Relaxed structures from a DFT study of Be on Ga's site at the As core of the Frank partial of vacancy type in GaAs (F-43m)

They can include metastable forms and reference structures, such as a clean host or a free molecule. Learned potentials proposed many of the starting structures, and made any amorphous part.

The defect in the dipole's cell (As308BeGa307, charge -1), relaxed in r2SCAN:
616
Lattice="21.3215 -21.2769 -1.8854 20.0624 21.2769 1.9412 0 0 16.0337" pbc="T T T"
As 23.972 -11.876 0.05
Ga 26.296 -11.045 0.027
As 26.296 -8.586 0.032
Ga 28.546 -7.62 0.005
As 33.08 -7.478 0.024
Ga 7.863 -6.636 0.043
Ga 35.273 -6.274 0.045
As 28.515 -5.21 0.022
Ga 24.013 -4.544 0.041
As 7.915 -4.167 0.031
Ga 30.561 -3.887 0.034
As 35.281 -3.742 0.048
Ga 10.278 -3.609 -0.033
Ga 3.35 -2.956 0.03
As 24.105 -2.11 0.039
Ga 29.548 -1.703 0.035
Ga 26.369 -1.226 0.022
As 3.495 -0.471 0.042
As 37.709 -0.357 0.048
As 19.104 -18.343 0.091
Ga 21.491 -17.58 0.093
As 21.584 -15.117 0.072
Ga 23.944 -14.34 0.06
Ga 16.945 -14.1 0.077
As 17.001 -11.635 0.07
Ga 19.348 -10.948 0.065
Ga 12.428 -10.4 0.077
As 19.381 -8.497 0.062
As 12.445 -7.945 0.089
Ga 21.704 -7.754 0.052
Ga 14.814 -7.387 0.059
As 21.711 -5.308 0.053
As 14.848 -4.956 0.061
Ga 17.194 -4.323 0.066
Ga 37.636 -2.856 0.054
As 17.247 -1.905 0.088
Ga 19.561 -1.169 0.068
Ga 12.708 -0.585 0.09
Ga 14.959 2.128 0.214
As 12.602 1.746 0.85
Ga 9.517 7.564 1.743
As 14.009 7.703 1.791
As 7.383 6.185 1.931
As 9.548 10.023 1.874
As 16.298 11.01 1.942
Ga 11.723 11.3 1.866
Ga 27.476 -14.294 2.026
As 27.481 -11.792 2.038
Ga 29.699 -10.631 2.006
As 29.766 -8.166 2.03
Ga 25.157 -7.769 2.039
Ga 31.904 -6.803 2.03
As 25.155 -5.317 2.042
Ga 27.415 -4.389 2.026
As 31.895 -4.286 2.037
As 4.504 -3.834 2.031
Ga 6.893 -3.16 2.032
Ga 34.056 -2.943 2.045
As 27.731 -1.957 2.03
Ga 22.998 -1.248 2.048
As 7.174 -0.647 2.02
As 34.066 -0.308 2.04
Ga 4.814 0.321 2.02
Ga 31.876 0.992 2.03
As 22.99 1.179 2.045
Ga 25.297 1.953 2.033
As 4.972 2.82 2.008
As 32.155 3.477 2.021
Ga 7.384 3.612 2.006
Ga 34.54 4.032 2.023
As 25.3 4.361 2.023
As 18.534 4.527 2.043
Ga 27.645 4.928 2.02
Ga 20.82 5.304 2.026
As 34.65 6.519 2.013
As 27.722 7.362 2.005
As 20.838 7.743 1.991
Ga 30.1 7.866 2.007
Ga 23.151 8.48 1.996
Ga 16.268 8.558 1.955
As 30.122 10.324 1.999
As 23.183 10.923 1.981
Ga 25.522 11.605 1.988
Ga 18.595 11.855 1.962
As 25.56 14.053 1.977
As 18.632 14.315 1.954
Ga 20.969 15.1 1.965
As 21.042 17.561 1.958
As 22.68 -18.407 2.102
Ga 17.936 -17.491 2.094
As 25.126 -15.148 2.065
As 18.062 -15.011 2.081
Ga 20.425 -14.277 2.078
As 20.481 -11.813 2.068
As 13.546 -11.333 2.071
Ga 22.819 -11.046 2.056
Ga 15.899 -10.714 2.074
As 22.844 -8.587 2.053
As 15.923 -8.264 2.074
As 8.957 -7.564 2.054
Ga 18.271 -7.62 2.067
Ga 11.307 -6.958 2.063
As 18.296 -5.183 2.071
As 11.324 -4.475 2.069
Ga 20.611 -4.452 2.06
Ga 13.734 -4.108 2.066
As 20.691 -2.016 2.062
As 13.707 -1.715 2.074
Ga 16.084 -1.069 2.081
Ga 38.95 0.453 2.051
As 16.256 1.321 2.091
Ga 18.522 2.099 2.062
Ga 13.995 5.325 2.112
As 11.574 4.758 2.537
As 12.744 1.503 3.377
As 10.857 6.892 3.655
Ga 12.928 8.27 3.851
As 12.891 10.706 3.916
Ga 15.128 11.76 3.944
As 15.147 14.243 3.941
As 17.501 17.595 3.948
As 19.968 20.875 3.948
Ga 26.283 -11.045 4.043
As 26.288 -8.583 4.046
As 12.447 -7.934 4.044
Ga 28.522 -7.587 4.026
As 33.078 -7.475 4.041
As 28.503 -5.187 4.038
Ga 24.017 -4.546 4.049
Ga 30.561 -3.886 4.038
As 35.281 -3.741 4.049
Ga 3.352 -2.959 4.028
Ga 29.548 -1.702 4.016
Ga 26.372 -1.232 4.045
As 3.501 -0.475 3.999
Ga 1.162 0.396 3.995
As 30.536 0.498 4.038
Ga 35.358 0.514 4.036
As 26.4 1.15 4.046
Ga 21.86 2.02 4.05
Ga 15.035 2.13 4.019
As 8.557 2.617 4.041
As 35.616 3.048 4.032
Ga 3.752 3.651 3.993
As 28.735 4.118 4.043
As 21.913 4.454 4.037
Ga 31.122 4.48 4.038
Ga 24.218 5.193 4.043
Ga 17.424 5.35 4.046
As 31.209 6.939 4.017
Ga 33.573 7.483 4.02
As 24.268 7.623 4.001
As 17.419 7.781 3.973
Ga 26.607 8.277 3.988
Ga 19.715 8.583 3.992
As 26.639 10.711 3.986
As 19.742 11.032 3.973
Ga 29.013 11.253 4
Ga 22.067 11.794 3.982
As 22.116 14.252 3.972
Ga 24.469 14.969 3.982
Ga 17.462 15.124 3.955
Ga 19.868 18.397 3.957
As 19.106 -18.344 4.102
Ga 21.494 -17.584 4.106
As 21.584 -15.119 4.084
Ga 23.943 -14.344 4.073
Ga 16.944 -14.106 4.083
As 23.965 -11.878 4.063
As 17.001 -11.64 4.075
Ga 19.348 -10.949 4.072
Ga 12.435 -10.388 4.06
As 19.382 -8.499 4.07
Ga 21.706 -7.756 4.06
Ga 14.813 -7.366 4.084
Ga 7.855 -6.633 4.058
Ga 35.277 -6.272 4.055
As 21.714 -5.31 4.061
As 14.839 -4.93 4.093
Ga 17.19 -4.32 4.077
As 7.899 -4.16 4.062
Ga 37.636 -2.854 4.062
As 24.107 -2.112 4.054
As 17.247 -1.902 4.066
Ga 19.56 -1.163 4.056
Ga 12.71 -0.776 4.133
As 37.708 -0.355 4.053
Ga 8.246 0.119 4.146
As 19.562 1.266 4.091
As 15.16 4.523 4.072
Ga 10.268 -3.636 4.176
Ga 11.033 3.102 4.245
As 10.353 -1.218 4.815
Ga 28.614 1.826 4.8
Ga 9.573 7.321 5.776
As 9.602 9.871 5.83
As 7.354 6.145 5.9
As 13.987 7.53 5.923
Ga 11.693 11.3 5.918
Ga 27.502 -14.315 6.048
As 27.493 -11.808 6.036
Ga 29.725 -10.674 5.956
As 29.778 -8.194 6.004
Ga 31.897 -6.79 6.038
Ga 27.415 -4.381 6.046
As 31.892 -4.273 6.046
As 4.468 -3.849 6.041
As 27.751 -1.952 6.046
As 34.127 -0.338 6.049
Ga 4.665 0.34 6.03
Ga 31.935 0.871 6.039
Ga 25.223 1.913 6.04
As 4.953 2.821 5.999
As 32.152 3.413 6.03
Ga 7.38 3.6 6.016
Ga 34.525 4.022 6.034
As 25.341 4.342 6.029
Ga 27.67 5.062 6.025
Ga 20.804 5.294 6.042
As 34.648 6.511 6.026
As 27.707 7.459 6.012
As 20.847 7.736 5.994
Ga 30.103 7.886 6.015
Ga 16.245 8.509 5.977
Ga 23.159 8.481 6.002
As 30.13 10.339 6.007
As 23.184 10.922 5.989
As 16.279 10.975 5.959
Ga 25.528 11.586 5.996
Ga 18.585 11.838 5.974
As 25.56 14.039 5.99
As 18.624 14.303 5.963
Ga 20.965 15.094 5.972
As 21.041 17.557 5.962
As 22.691 -18.406 6.114
Ga 17.934 -17.49 6.102
As 25.14 -15.149 6.076
As 18.06 -15.009 6.09
Ga 20.422 -14.277 6.086
As 20.479 -11.813 6.077
As 13.536 -11.313 6.077
Ga 22.816 -11.044 6.067
Ga 15.897 -10.727 6.079
As 22.844 -8.585 6.064
As 15.925 -8.283 6.076
Ga 25.155 -7.765 6.052
As 8.971 -7.571 6.061
Ga 18.269 -7.624 6.075
Ga 11.356 -7.088 6.077
As 25.156 -5.313 6.054
As 18.292 -5.189 6.077
As 11.41 -4.66 6.083
Ga 20.606 -4.458 6.065
Ga 13.746 -4.006 6.1
Ga 6.835 -3.164 6.063
Ga 34.072 -2.956 6.054
As 20.662 -2.024 6.068
As 13.856 -1.563 6.141
Ga 22.974 -1.259 6.055
Ga 16.204 -1.022 6.085
As 6.924 -0.635 6.083
Ga 38.958 0.451 6.059
As 22.944 1.168 6.051
As 16.052 1.38 6.128
Ga 18.386 2.113 6.079
As 18.505 4.538 6.069
Ga 13.9 5.083 6.069
As 12.112 3.433 6.384
As 10.382 -1.183 7.342
Ga 28.615 1.829 7.273
As 10.708 6.864 7.844
Ga 12.837 8.199 7.937
As 12.875 10.661 7.935
Ga 26.295 -11.045 8.047
As 26.297 -8.586 8.05
Ga 28.546 -7.62 8.026
As 33.072 -7.462 8.05
As 28.516 -5.21 8.039
As 7.914 -4.168 8.048
Ga 10.278 -3.612 7.984
Ga 3.351 -2.956 8.047
Ga 26.37 -1.226 8.038
Ga 8.332 0.214 7.963
Ga 1.159 0.398 8.035
As 30.534 0.499 8.038
As 26.401 1.154 8.034
As 8.588 2.822 8.045
As 35.616 3.045 8.039
Ga 3.771 3.651 8.005
As 28.735 4.124 8.012
As 21.92 4.452 8.041
Ga 31.123 4.482 8.018
Ga 24.223 5.192 8.015
As 31.209 6.941 8.018
Ga 33.569 7.497 8.024
As 24.263 7.622 8.013
As 17.441 7.78 7.983
Ga 26.603 8.274 8.033
Ga 19.734 8.581 7.992
As 26.636 10.707 8.012
As 19.745 11.029 7.981
Ga 29.007 11.25 8.01
Ga 15.112 11.749 7.957
Ga 22.068 11.79 7.99
As 15.142 14.239 7.952
As 22.108 14.246 7.98
Ga 24.456 14.959 7.987
Ga 17.46 15.123 7.963
As 17.503 17.597 7.955
Ga 19.875 18.4 7.965
As 19.993 20.879 7.956
As 19.104 -18.343 8.108
Ga 21.492 -17.58 8.11
As 21.585 -15.117 8.09
Ga 23.946 -14.34 8.079
Ga 16.945 -14.1 8.093
As 23.973 -11.876 8.067
As 17.001 -11.635 8.087
Ga 19.348 -10.948 8.081
Ga 12.428 -10.4 8.094
As 19.381 -8.497 8.079
As 12.445 -7.945 8.106
Ga 21.704 -7.754 8.069
Ga 14.814 -7.386 8.075
Ga 7.863 -6.637 8.06
Ga 35.275 -6.27 8.071
As 21.711 -5.309 8.069
As 14.848 -4.955 8.077
Ga 24.013 -4.545 8.057
Ga 17.193 -4.32 8.083
Ga 30.562 -3.888 8.055
As 35.281 -3.74 8.067
Ga 37.637 -2.855 8.072
As 24.106 -2.11 8.055
As 17.245 -1.901 8.105
Ga 29.549 -1.704 8.053
Ga 19.561 -1.169 8.085
Ga 12.705 -0.588 8.112
As 3.496 -0.471 8.059
As 37.709 -0.357 8.065
Ga 35.359 0.512 8.061
As 19.567 1.261 8.053
Ga 21.863 2.018 8.056
As 15.108 4.528 8.118
Ga 17.385 5.35 8.08
Ga 14.956 2.125 8.233
Ga 10.742 4.362 8.165
As 12.601 1.74 8.889
Ga 9.486 7.566 9.812
As 9.536 10.025 9.894
Ga 11.693 11.322 9.937
Ga 29.699 -10.631 10.041
As 29.766 -8.166 10.049
Ga 27.415 -4.389 10.043
As 4.503 -3.835 10.049
As 27.731 -1.957 10.047
As 7.172 -0.65 10.04
Ga 4.812 0.319 10.038
Ga 31.876 0.992 10.047
Ga 25.297 1.953 10.049
As 4.97 2.819 10.027
As 32.155 3.477 10.038
Ga 7.382 3.608 10.037
Ga 34.54 4.032 10.04
As 25.3 4.361 10.039
Ga 27.645 4.928 10.037
Ga 20.82 5.305 10.044
As 7.366 6.182 9.957
As 34.65 6.519 10.029
As 27.721 7.362 10.021
As 14.084 7.661 9.959
As 20.836 7.744 10.014
Ga 30.1 7.866 10.024
Ga 23.15 8.48 10.015
Ga 16.331 8.577 9.985
As 30.122 10.324 10.016
As 23.184 10.923 9.999
As 16.304 11.021 9.97
Ga 25.522 11.605 10.005
Ga 18.606 11.861 9.982
As 25.56 14.053 9.994
As 18.634 14.319 9.972
Ga 20.972 15.102 9.983
As 21.043 17.563 9.975
As 22.678 -18.408 10.119
Ga 17.936 -17.491 10.111
As 25.126 -15.148 10.086
As 18.062 -15.011 10.097
Ga 20.425 -14.277 10.095
Ga 27.475 -14.294 10.06
As 20.481 -11.813 10.085
As 27.48 -11.792 10.058
As 13.546 -11.333 10.087
Ga 22.819 -11.046 10.074
Ga 15.899 -10.714 10.09
As 22.844 -8.587 10.07
As 15.923 -8.264 10.091
Ga 25.157 -7.77 10.057
As 8.958 -7.564 10.072
Ga 18.271 -7.619 10.083
Ga 11.307 -6.959 10.081
Ga 31.904 -6.803 10.067
As 25.155 -5.317 10.058
As 18.296 -5.183 10.087
As 11.325 -4.476 10.086
Ga 20.611 -4.452 10.076
As 31.895 -4.286 10.059
Ga 13.734 -4.109 10.083
Ga 6.893 -3.162 10.051
Ga 34.056 -2.943 10.066
As 20.691 -2.016 10.078
As 13.708 -1.715 10.092
Ga 22.998 -1.248 10.064
Ga 16.084 -1.064 10.099
As 34.066 -0.308 10.057
Ga 38.95 0.453 10.068
As 22.99 1.179 10.061
As 16.253 1.327 10.114
Ga 18.521 2.097 10.079
As 18.534 4.526 10.063
Ga 13.996 5.268 10.15
As 11.571 4.75 10.562
As 12.746 1.504 11.409
As 10.855 6.884 11.692
As 12.89 10.703 11.948
Ga 28.522 -7.587 12.046
Ga 3.35 -2.959 12.045
Ga 29.547 -1.701 12.034
As 3.5 -0.476 12.017
Ga 1.161 0.396 12.013
As 35.616 3.048 12.049
Ga 3.75 3.651 12.014
As 31.209 6.939 12.034
Ga 33.573 7.483 12.036
As 24.268 7.623 12.019
As 17.418 7.782 12.019
Ga 12.921 8.262 11.981
Ga 26.607 8.277 12.005
Ga 19.715 8.583 12.021
As 26.639 10.711 12.003
As 19.742 11.032 11.994
Ga 29.013 11.253 12.017
Ga 15.126 11.759 11.978
Ga 22.067 11.794 12.001
As 15.147 14.242 11.962
As 22.116 14.252 11.99
Ga 24.469 14.969 12
Ga 17.461 15.124 11.975
As 17.501 17.595 11.965
Ga 19.868 18.397 11.974
As 19.967 20.875 11.965
As 19.105 -18.344 12.119
Ga 21.493 -17.584 12.124
As 21.582 -15.12 12.102
Ga 23.941 -14.344 12.092
Ga 16.944 -14.106 12.099
As 23.965 -11.878 12.08
As 17.001 -11.64 12.092
Ga 26.283 -11.045 12.064
Ga 19.348 -10.949 12.089
Ga 12.435 -10.388 12.076
As 26.287 -8.583 12.064
As 19.382 -8.499 12.086
As 12.448 -7.934 12.062
Ga 21.706 -7.756 12.076
As 33.085 -7.492 12.066
Ga 14.813 -7.367 12.101
Ga 7.855 -6.633 12.076
Ga 35.274 -6.277 12.08
As 21.714 -5.31 12.077
As 28.502 -5.187 12.055
As 14.84 -4.931 12.11
Ga 24.017 -4.546 12.066
Ga 17.19 -4.321 12.092
As 7.899 -4.16 12.08
Ga 30.559 -3.884 12.058
As 35.281 -3.743 12.067
Ga 37.635 -2.855 12.08
As 24.107 -2.112 12.07
As 17.248 -1.902 12.082
Ga 19.561 -1.163 12.072
Ga 26.372 -1.231 12.062
As 37.708 -0.356 12.07
As 30.535 0.499 12.055
Ga 35.358 0.514 12.053
As 26.399 1.15 12.062
As 19.563 1.266 12.108
Ga 21.861 2.02 12.066
Ga 15.038 2.132 12.052
As 8.558 2.618 12.068
As 28.735 4.118 12.06
As 15.158 4.525 12.122
As 21.913 4.454 12.054
Ga 31.122 4.48 12.054
Ga 24.219 5.193 12.059
Ga 17.423 5.351 12.064
Ga 10.268 -3.636 12.193
Ga 12.71 -0.78 12.152
Ga 8.246 0.119 12.165
Ga 11.037 3.102 12.286
As 10.353 -1.219 12.832
Ga 28.614 1.827 12.816
As 7.365 6.146 13.926
Ga 9.596 7.31 13.851
As 9.612 9.865 13.85
Ga 29.732 -10.677 13.973
As 29.78 -8.194 14.02
Ga 4.665 0.34 14.047
As 4.951 2.821 14.016
As 32.152 3.413 14.047
Ga 7.378 3.601 14.044
As 25.341 4.342 14.045
Ga 27.67 5.062 14.042
As 34.648 6.511 14.043
As 27.708 7.459 14.029
As 20.85 7.735 14.017
Ga 30.104 7.886 14.032
Ga 16.184 8.492 14.008
Ga 23.16 8.481 14.02
As 30.13 10.339 14.024
As 23.185 10.922 14.007
As 16.274 10.965 13.986
Ga 11.722 11.275 13.986
Ga 25.527 11.586 14.013
Ga 18.575 11.834 13.993
As 25.56 14.039 14.007
As 18.622 14.3 13.981
Ga 20.962 15.092 13.989
As 21.04 17.556 13.979
As 22.689 -18.407 14.131
Ga 17.934 -17.49 14.119
As 25.14 -15.149 14.093
As 18.059 -15.009 14.107
Ga 20.421 -14.277 14.103
Ga 27.504 -14.316 14.066
As 20.478 -11.812 14.094
As 27.496 -11.808 14.053
As 13.536 -11.313 14.094
Ga 22.815 -11.044 14.084
Ga 15.897 -10.727 14.096
As 22.843 -8.585 14.081
As 15.925 -8.283 14.093
Ga 25.154 -7.765 14.069
As 8.971 -7.571 14.078
Ga 18.269 -7.625 14.091
Ga 11.356 -7.087 14.094
Ga 31.901 -6.793 14.055
As 25.155 -5.313 14.071
As 18.292 -5.19 14.093
As 11.41 -4.66 14.101
Ga 20.606 -4.458 14.082
Ga 27.414 -4.38 14.063
As 31.892 -4.274 14.063
Ga 13.746 -4.008 14.117
As 4.468 -3.849 14.058
Ga 6.835 -3.162 14.081
Ga 34.071 -2.957 14.071
As 20.663 -2.024 14.084
As 27.75 -1.951 14.062
Ga 22.975 -1.259 14.072
Ga 16.207 -1.027 14.103
As 6.925 -0.633 14.102
As 34.127 -0.338 14.065
Ga 38.958 0.451 14.076
Ga 31.935 0.872 14.056
As 22.945 1.168 14.068
As 16.059 1.374 14.15
Ga 25.223 1.913 14.056
Ga 18.39 2.115 14.096
Ga 34.525 4.022 14.051
As 18.505 4.539 14.087
Ga 13.887 5.141 14.106
Ga 20.803 5.293 14.059
As 13.906 7.584 14.089
As 13.858 -1.566 14.158
As 12.117 3.453 14.42
Ga 28.614 1.829 15.29
As 10.383 -1.18 15.358
As 10.846 6.943 15.859
Ga 8.336 0.231 15.978
Ga 3.769 3.651 16.022
As 28.735 4.124 16.029
Ga 31.123 4.482 16.035
Ga 24.223 5.192 16.032
As 31.209 6.941 16.035
Ga 33.569 7.497 16.041
As 24.266 7.622 16.03
As 17.43 7.785 16
Be 12.866 8.22 15.952
Ga 26.605 8.274 16.05
Ga 19.721 8.579 16.009
As 12.9 10.511 15.951
As 26.636 10.707 16.029
As 19.742 11.028 15.997
Ga 29.007 11.25 16.027
Ga 15.061 11.716 15.973
Ga 22.064 11.789 16.007
As 15.136 14.216 15.968
As 22.107 14.245 15.997
Ga 24.455 14.959 16.004
Ga 17.45 15.113 15.98
As 17.5 17.59 15.972
Ga 19.872 18.397 15.982
As 19.991 20.877 15.973
Ga 1.159 0.397 16.051
As 30.534 0.499 16.055
Ga 35.359 0.512 16.078
As 26.401 1.155 16.051
As 19.568 1.261 16.07
Ga 21.864 2.018 16.073
As 8.607 2.837 16.058
As 35.615 3.045 16.056
As 15.108 4.526 16.134
As 21.92 4.451 16.057
Ga 17.379 5.357 16.096
Ga 10.75 4.47 16.157
